We ran optB88-vdW//rev-vdW-DF2 on an adlayer of SiF on Ir(111) (1.03 nm² cell) (remark: the surface itself rearranges) and found that its mean formation energy per adsorbate (11.6 per nm², against HF(g), SiH4(g) and H2(g)) is -2.41 eV.